| crystal | symmetry | theory | remark | mean density of states in a window of roughly ±0.2 eV centred on E_F [states/eV per atom] |
|---|---|---|---|---|
| Ta2CuPdAl2 | C2/m | r²SCAN | doubtful: two programs disagree under PBEsol | 0.631 |